Computed values

the gas-phase reaction GaH2Ph → GaH + C6H6 by ωB97M(2)//PBE0-D3(BJ) (remark: not checked against measurements) => one-step enthalpic barrier at 298 K 275.7 kJ mol⁻¹
gaseous methoxo(methyl)bis(methylcyclopentadienyl)zirconium (Zr(MeCp)2Me(OMe)), O atom (bonded to C and Zr), isolated-molecule calculation by r²SCAN on r²SCAN+rVV10 geometries => ground-state Bader charge of O -1.23 e, q_Bader(O) with the core hole (hole charge included) -0.72 e
2H-WS₂, chromium interstitial defect, atoms exchanged with reservoirs of the pure elements by rev-vdW-DF2 with HSE06 band edges (remark: a lower state may be missing; not checked against measurements) => defect formation energy E^f for a mid-gap Fermi level 2.23 eV, favored charge state for the Fermi level at the gap center 1 e
Pt (Fm-3m), Co on Pt's site at the top of the slip by 1/6[11-2] on (111) by r2SCAN (remark: this method probably overstates the magnetism) => Bader charge on Co at the site closest to the fault plane 0.80 e, shortest interatomic distance from Co at the site adjacent to the fault plane (closest site) 2.733 angstrom, Bader charge on Co in the bulk-like region far from the fault 0.80 e, dNN(Co) far from the fault 2.735 angstrom, relaxation volume at a bulk-like site far from the fault plane -2.8 Å^3
atomic Si adsorbed on Al/Co-terminated CoAl(110) by rev-vdW-DF2 (remark: this method missed its lab check) => formation energy relative to SiH₄(g) and H₂(g) -0.76 eV
a vacancy of W in amorphous W50Si20N30, mean over sites by r2SCAN (remark: not checked against measurements; a learned potential made the glass; sites were chosen for an easy hop of the host's atom) => vacancy migration barrier via a neighboring W atom 1.21 eV
α-cristobalite SiO₂(101) with 4.9 single Si-OH groups per nm², etch step (*CH2)(*O)2SiF + H(g) → (*O)2SiF• + *CH3 (H• breaking the Si-C back bond, from the C side; CH2 in place of one of the site's O neighbours), 1.63 nm² surface cell by ωB97M-V//r²SCAN+rVV10 with a CCSD(T) cluster correction (remark: this method missed its lab check on barriers; semilocal DFT tends to lower or remove radicals' barriers) => intrinsic activation energy (relative to the adsorbed reactant) 1.50 eV, ΔETS (relative to the separated reactants) 1.50 eV, overall barrier (largest rise from any state to a later one) 1.50 eV
breakup of surface-bound SiClF₂ into surface-bound SiF₂ and Cl fragments on (021)-oriented, Si-terminated C49 TiSi₂ (crystal axes chosen so that a < c < b) by rev-vdW-DF2 (remark: this method missed its lab check; no saddle was found on the path) => proposed-path barrier height above the adsorbed initial state 0.35 eV
pristine W(110), F atom (bonded to 2 W of the surface) of reacted SF6 (split into FS (on W) and 5 × F (on W)), 0.88 nm⁻² coverage by RPBE ΔSCF on r²SCAN+rVV10 geometries (remark: not checked against measurements; other products may be lower) => F 1s XPS chemical shift referenced to F bonded to S in the free SF₆ molecule after addition of the adsorbate-free surface's work function -5.46 eV
a-In–Ga–Zn–O with cation ratio In:Ga:Zn = 3:1:1, Ga atom (with a share of the trapped electrons; neighbours O at 1.78, 1.92 and 2.02 Å; nearest metal Ga at 2.34 Å; 3.4 Å from the defect) at interstitial H (charge -1; as a hydroxyl; nearest metals Ga at 2.5 Å, In at 2.7 Å, In at 3.0 Å, In at 3.0 Å and In at 3.3 Å) by HSE06 on r²SCAN geometries (remark: such values missed their lab check; a learned potential made the glass; it may ionize in a larger cell; metals trap two of the electrons, and in HSE06 such forms are almost never as stable as charge +1; includes a lasting rearrangement of the glass) => C_Q(⁷¹Ga) -40.8 MHz, asymmetry ηQ of the quadrupole coupling tensor 0.47
reactant complex of the gas-phase ligand exchange Pt(MeCp)(CH3)3 + Al(CH3)2Cl → Pt(MeCp)(CH3)2Cl + Al(CH3)3, multiplicity: singlet by ωB97X-D3(BJ) => r_Al–C (bond formed during the reaction) 2.89 angstrom, MBO of the Al–C bond that forms in the reaction 0.10
amorphous In-Ga-Zn oxide (In:Ga:Zn = 2:2:1), O atom (bonded to 4 In; 2.64 Å from the defect) at interstitial H (charge +1; as a hydroxyl; nearest metals In at 2.3 Å, In at 2.6 Å, In at 2.7 Å, In at 2.7 Å and Ga at 3.0 Å) by r2SCAN (remark: such values missed their lab check; a learned potential made the glass; includes a lasting rearrangement of the glass) => C_Q(¹⁷O) -1.24 MHz, asymmetry ηQ of the quadrupole coupling tensor 0.69
adsorbed O₃ on hydroxylated bixbyite-type In₂O₃(111), 3.4 bridging OH/nm², molecularly adsorbed at 0.56 per nm² by r²SCAN+rVV10 (remark: not checked against measurements) => adsorption energy (negative if bound) -0.84 eV
reaction Ru(acac)3* → Ru(acac)2* + acac* on Ru(0001) precovered with 3.8 NH per nm², 1.59 nm² cell, acac: acetylacetonate by harmonic transition-state theory on RPBE//rev-vdW-DF2 (remark: the barrier may be too high, as the path starts above the reactants' lowest state; any barrier to entering the layer is left out; DFT didn't follow the whole path; may be too fast, as any rise to the separated fragments isn't counted) => log10(sr) at 300 °C, with sr the reactive sticking coefficient without blocking by the layer -35.1
4H-SiC, silicon-site silver, at the h site of Si, total magnetic moment 2 μ_B for q = +1 and 3 μ_B for q = 0 by DD-r²SCAN + one-dimensional multiphonon theory with HSE06 coupling (remark: such values missed their lab check badly, and real capture can be far faster) => hole-capture cross section of the 0 charge state at 300 K, direct multiphonon process 3.6e-15 cm²
the second transition state in the aqueous cleavage of the Si-N bond of SiF-NH at a corner of the cage Si4(NH)6, whose other corners bear H (a cluster model of silicon nitride) by H3PO4, 3 further explicit waters, etchant at 1 mol/L, associative path; at this point: Si-N breaks by ωB97M-V/SMD//B3LYP-D4 => bond order (Wiberg) of the Si–N linkage to the departing fragment 0.23, IAO net charge q(Si) of the central atom 1.84 e, q_IAO(leaving N) -0.98 e
Pt in place of one Cu atom 4.1 Å below the Cu(111) surface by rev-vdW-DF2 => vertical offset of Pt above the highest atoms of the clean substrate -4.12 angstrom, Pt displacement from the ideal lattice site 0.03 angstrom, distance between Pt and the closest Cu atom 2.58 angstrom, net Bader charge of Pt -0.64 e, greatest distance moved by a host atom 0.07 angstrom
Si(111), with one F on each top Si atom, etch step (*Si)3Si• + HCl(g) → (*Si)3SiCl + H(g) (the dangling bond taking Cl from HCl), 1.15 nm² cell by RPBE//r²SCAN+rVV10 (remark: not checked against measurements) => adsorption energy before reaction (negative if bound) 0.01 eV, reaction energy from the separated reactants to the separated products 0.68 eV, reaction energy from the separated reactants to the adsorbed products, before desorption 0.70 eV, E_des of the gaseous product -0.02 eV
(111)/(110) interphase boundary between fcc copper and CsCl-structure OsAl, stack order bottom → top, 12:5 coincidence-lattice match, strained by at most 1.7%, twist angle 5° between consecutive crystals' close-packed rows by r2SCAN (remark: this method missed its lab check; an idealized interface; it has moments that may be an artifact) => interfacial work of adhesion, OsAl overlayer on Cu 3.47 J/m2
gas-phase ion-pair dissociation e⁻ + SiF₃(NiPr₂) → SiF₂(NiPr₂)⁺ + F⁻ + e⁻ by r²SCAN-D4//ωB97X-D3(BJ) (remark: not checked against measurements) => thermodynamic threshold (T = 0 K) 10.34 eV
amorphous InGaZnO4 of low density (5.24 g/cm³), O atom (neighbours Zn at 1.93 Å (which has 3 O), In at 2.11 Å (5 O), In at 2.14 Å (5 O); 3.42 Å from the defect) at an O vacancy (charge +2; the missing O was bonded to 2 Ga and 1 Zn; nearest metals Ga at 2.2 Å, Zn at 2.3 Å, Ga at 2.6 Å, Zn at 3.0 Å and Ga at 3.3 Å) by HSE06 ΔSCF on r²SCAN geometries (remark: not checked against measurements; a learned potential made the glass; the structure isn't a minimum in HSE06; includes a lasting rearrangement of the glass; without the cell's charged background, about 0.2 eV higher per unit of positive charge) => O 1s core-level binding energy shift relative to the O average in the defect-free film -1.04 eV
N on O's site in amorphous In-Ga oxide (In:Ga = 3:1), at an O site originally bonded to Ga at 1.93 Å, In at 2.14 Å, In at 2.16 Å, In at 2.27 Å, Fermi level at the conduction band minimum, against ½N2 and ½O2 by HISS (remark: a learned potential made the glass; not checked against measurements, and a related check on crystals missed; one site in one model) => E_form, charge state +1 5.44 eV, E_form, charge state -1 3.42 eV
gas-phase reaction e + AsHI → AsI + H⁺ + 2e by PBE0-D3(BJ)//ωB97X-D3(BJ) (remark: not checked against measurements) => thermodynamic threshold (T = 0 K) 16.32 eV
a-In–Ga–Zn–O with cation ratio In:Ga:Zn = 3:1:2, 36 In atoms, pristine, quenched model 4 by HSE06 on r²SCAN geometries (remark: such values missed their lab check, which had only other elements; a learned potential made the glass) => ¹¹⁵In C_Q magnitude averaged over all sites 232 MHz, mean absolute ¹¹⁵In quadrupolar coupling constant C_Q over the 16 sites coordinated by 5 O atoms 257 MHz, mean absolute ¹¹⁵In quadrupolar coupling constant C_Q over the 19 sites coordinated by 6 O atoms 204 MHz
one N atom replacing one O atom in amorphous In-Ga-Zn oxide (In:Ga:Zn atomic ratio 1:4:1), at the oxygen site bound to gallium at 1.81 and 1.87 Å and to zinc at 1.94 Å before defect formation by r2SCAN (remark: a learned potential made the glass; not checked against measurements, and a related check on crystals missed; one site in one model) => reaction energy ΔE for V_O (charge 0) + ½N₂ → filled site (charge -1) with EF at the conduction band minimum (negative if favourable) 0.05 eV, reaction energy ΔE for V_O (charge +2) + ½N₂ → filled site (charge -1) with EF at the conduction band minimum (negative if favourable) -0.21 eV
hexagonal GaN, diffusion of gallium-site yttrium via gallium vacancies, path: the lowest for long-range travel within one plane, charge -3 by PBEsol (remark: not checked against measurements) => diffusion energy barrier 2.38 eV
Rh (Fm3̄m), bound vacancy–bromine pair by r²SCAN+rVV10 on rescaled r²SCAN geometries (remark: not checked against measurements; the small cell strains the interstitial, raising its energy) => log10 of the vacancy concentration per host atom required to trap 50% of the Br at 100 °C -87.0, log10 of the vacancy concentration per host atom required to trap 50% of the Br at 400 °C -49.0, log10 of the vacancy concentration per host atom required to trap 50% of the Br at 800 °C -31.4
Co(0001) with 4.8 I per nm² on its terrace, etch step *CoI + *I → CoI2(g) (the Co is an adatom, and takes I from the terrace), 0.84 nm² cell by r²SCAN+rVV10 (remark: another form of the site takes a further ligand with no barrier; other bonds change too; the open-shell product is less sure) => ZPVE correction to the reaction energy to the isolated products -0.02 eV
(112̄0) facet of α-AlF₃, reaction Al(PMe3)* + 3 F* → Al vacancy + AlF3(PMe3)(g) at a top Al atom (originally bonded to 5 F), 1.39 nm² surface cell by RPBE//r²SCAN+rVV10 (remark: not checked against measurements) => energy cost of releasing the etch product from the surface into the gas phase 1.67 eV
the gas-phase dissociative ionization e⁻ + RuBr2(CO)3 → RuBr2(CO)2⁺ + CO + 2 e⁻ by PBE0-D3(BJ)//ωB97X-D3(BJ) (remark: not checked against measurements; a ground state's spin is unsure) => thermodynamic threshold (T = 0 K) 10.37 eV
lone antimony adatom on suspended monolayer 1H-MoS₂ with one Mo and three of its coordinating S atoms missing, cut from the upper surface by rev-vdW-DF2 on r²SCAN+rVV10 geometries (remark: not checked against measurements; leaving the opening costs more) => Ea for penetration of the sheet from above, from the landing site 1.14 eV, bottom-to-top penetration barrier (Eb) from the as-landed adsorbed state 1.03 eV
one Cr atom on free-standing monolayer 1H-WSe2 with one Se vacancy in the upper face by r²SCAN+rVV10 (remark: not checked against measurements; assumes that the spin changes freely) => Ea for penetration of the sheet from above, from the landing site 3.11 eV, bottom-to-top penetration barrier (Eb) from the as-landed adsorbed state 1.47 eV